A vacancy of Ca next to a vacancy of F in CaF2 [Fm-3m] (in its lowest form at each charge) was studied in DD-r2SCAN (remark: the supercell may bias an open shell's anisotropy; not checked against measurements), where its lowest eigenvalue of the elastic dipole tensor in charge state 0 (positive for lattice expansion) equals 0.5 eV, its median of the three elastic dipole tensor eigenvalues for the defect with charge 0 (positive when the crystal tends to expand) equals 4.4 eV and its elastic dipole tensor, max. principal value (q = 0, > 0 for expansion) equals 5.4 eV.

An oxygen–zirconium divacancy in monoclinic ZrO$_{2}$ (charge -1, spin 1/2, on the O site with 3 Zr at a mean 2.09 Å, about C1 symmetry, nucleus: Zr with 7 O at 2.05 to 2.27 Å, 4.63 Å from the atom with the most spin) was studied in PBEsol on HSE06 geometries (remark: this charge is never the stable one; the isotropic part lacks core polarization), where its ⁹¹Zr anisotropic hyperfine coupling constant b (A∥ = a + 2b) equals -1.22 MHz.

Within PBEsol, a single Rh adatom on Rh(111) with 25% of the surface-layer atoms replaced by Sn (remark: the added element's arrangement is assumed) is found to have a shortest interatomic distance to Rh at the equilibrium adsorption site (lowest in energy) of 2.43 Å, a height h at the preferred adsorption site, above the top atom of the clean surface of 1.59 Å, a q$_{Bader}$ at the most stable adsorption site of -0.13 e and a Hirshfeld spin moment (absolute value) of the adsorbed atom at its global-minimum adsorption site of 0.00 μ_B.

an O vacancy near the interface of amorphous Al2O3 on amorphous SiO2 (0.5 Å into the amorphous SiO2 from interface 1, at a site bonded to 1 Al + 1 Si) was studied in TASK (remark: one site in one model; a metastable level in HSE06; the same calculation in HSE06 missed its lab check), where its (+2/+1) charge transition level above the a-Al$_{2}$O$_{3}$ VBM equals 1.70 eV and its (+1/0) charge transition level above the a-Al$_{2}$O$_{3}$ VBM equals 0.91 eV.

A complex of a carbon self-interstitial and a nitrogen interstitial in 4H-SiC (4H polytype, charge -1, on the C site with 4 Si at 1.89 Å, atom: N with 1 C at 1.45 Å and 2 Si at 1.65 to 1.71 Å, part of the defect) was studied in r2SCAN, where its ground-state Bader charge of N equals -1.98 e.

The reaction Co(NH3)* + NH3(g) → Co(NH3)2* at a top Co atom (originally bonded to 5 Cl) on CoCl$_{2}$(10$\bar{1}$4) (lateral cell area of 1.49 nm²) was studied in RPBE//r2SCAN+rVV10 (remark: not checked against measurements), where its ΔE$_{uptake}$ of the ligand equals -0.34 eV.

interstitial F in amorphous In-Zn-O with an In/Zn atomic ratio of 5/1 (electron chemical potential at the CBM, ½F$_{2}$ as the reservoir) was studied in r2SCAN (remark: a learned potential made the glass; not checked against measurements), where its std. dev. of formation energy over sites, q = -1 equals 0.26 eV.

Within optB88-vdW//rev-vdW-DF2, the reaction CNH* → CN* + H* on Co(0001) (remark: not checked against measurements) is found to have an energy change of the surface reaction, each species adsorbed on its own of -0.37 eV.

the vapor-phase conversion of RhCl(CO)$_{2}$ into RhH$_{2}$Cl(CO)$_{2}$ via H$_{2}$ oxidative addition was studied in CCSD(T)//ωB97X-D3(BJ) (remark: the same calculation in ωB97M-V missed its lab check on activation energies; its basis overbinds saddles with such heavy atoms, so the barrier is probably too low), where its relative enthalpy ΔH of the singlet TS in step 2 of 2 at 298 K (separated reactants as zero) equals -40.7 kJ mol⁻¹.

Within r2SCAN, Mo_i in amorphous Zn$_{2}$SiO$_{4}$ (energetically preferred site of each cell, arithmetic mean over cells) (remark: not checked against measurements; a learned potential made the glass; an electronic state is unsure; a charge between them is left out, as it didn't stay on the guest) is found to have a (+3/+1) CTL above the VBM of 1.95 eV.

α-ThSi2-type LaSi2 [I41/amd] was studied in TASK (remark: not checked against measurements), where its total Fermi surface area, summed over both spins equals 20.2 Å⁻², its average carrier speed at the Fermi level equals 8.27 ×10⁵ m/s and its density of states at the Fermi level equals 0.370 states/(eV atom).

the gas-phase dissociative electron attachment e⁻ + Ga(CH2tBu)Cl2 → GaCl2 + CH2tBu⁻ was studied in B2GP-PLYP-D3(BJ)//ωB97X-D3(BJ) (remark: not checked against measurements), where its thermochemical threshold E$_{th}$(0 K) equals 3.13 eV.

A complex of a substitutional nitrogen impurity at the oxygen site and a substitutional sulfur impurity at the oxygen site in α-quartz SiO$_{2}$ [P3$_{2}$21] (q = +1) was studied in r2SCAN (remark: such values missed their lab check), where its defect-induced change in the 1s binding energy of one oxygen atom 2.6 Å from the center of the defect (initial-state model, relative to the perfect crystal) equals 0.96 eV, its defect-induced change in the 1s binding energy of one oxygen atom 2.7 Å from the center of the defect (initial-state model, relative to the perfect crystal) equals 1.42 eV, its defect-induced change in the 1s binding energy of one oxygen atom 2.8 Å from the center of the defect (initial-state model, relative to the perfect crystal) equals 0.84 eV, its ΔE$_{B}$(O 1s) relative to the perfect crystal (initial state, mean of 2 atoms 3.0 Å from the defect centre) equals 0.94 eV, its defect-induced change in the 1s binding energy of one oxygen atom 3.1 Å from the center of the defect (initial-state model, relative to the perfect crystal) equals 1.09 eV and its defect-induced change in the 1s binding energy of one oxygen atom 3.5 Å from the center of the defect (initial-state model, relative to the perfect crystal) equals 1.26 eV.

Within rev-vdW-DF2//r2SCAN+rVV10, the reaction Ge-H* + SnCl4 → Ge-Cl* + SnHCl3 on Ge(100)-(2×1), with one H on each dimer atom (1.28 nm² cell) (remark: r2SCAN+rVV10 missed its lab check on barriers) is found to have an activation barrier from the adsorbed state of 0.71 eV and a transition-state energy relative to the separated reactants of 0.34 eV.

Within harmonic transition-state theory on r2SCAN+rVV10//rev-vdW-DF2, the reaction WBr* + H* → W* + HBr* on W(110) (remark: the same calculation in rev-vdW-DF2 missed its lab check on barriers) is found to have a log10 of the site-normalized backward rate constant in s⁻¹ at unit coverages, 300 °C of 10.3.

a single gas-phase pair of neutral Si and Ta atoms (lowest electronic state found, unrestricted calculation) was studied in scalar-relativistic r2SCAN, where its expectation value of the total spin-squared operator S² at r = 0.6 Å equals 0.76, its expectation value of the total spin-squared operator S² at r = 0.7 Å equals 0.76, its expectation value of the total spin-squared operator S² at r = 0.8 Å equals 0.76, its expectation value of the total spin-squared operator S² at r = 0.9 Å equals 0.76, its expectation value of the total spin-squared operator S² at r = 1 Å equals 3.76 and its expectation value of the total spin-squared operator S² at r = 1.1 Å equals 3.76.